Computed values

LAK ΔSCF on r2SCAN geometries gives a Ga atom (neighbours O at 1.91, 1.93, 1.96 and 2.17 Å; H at 1.67 Å; nearest metal Ga at 3.10 Å; 1.67 Å from the defect) at an O vacancy holding one H (charge +1; as H on metal; the missing O was bonded to 1 In, 1 Ga and 1 Zn; nearest metals Ga at 2.0 Å, In at 2.3 Å, Zn at 2.5 Å, Ga at 2.8 Å and Ga at 3.2 Å) in amorphous InGaZnO4 (remark: not checked against measurements; a learned potential made the glass; without the cell's charged background, about 0.2 eV higher per unit of positive charge) a gallium 2p core-level binding energy minus its mean value in the film without defects of 0.56 eV.